Compound  Case  Functional  Remark  Quadrupole coupling C_Q of ⁷¹Ga [MHz]  Field-gradient asymmetry η
amorphous InGaZnO4 of low density (5.53 g/cm³)  Ga atom (bonded to 4 O; to 5 O without the defect; 2.46 Å from the defect) at an O vacancy (charge +2; the missing O was bonded to 1 In, 2 Ga and 1 Zn; nearest metals In at 2.4 Å, Ga at 2.5 Å, Zn at 2.5 Å, Ga at 2.7 Å and Ga at 3.3 Å)  r2SCAN  such values missed their lab check; a learned potential made the glass  9.5  0.80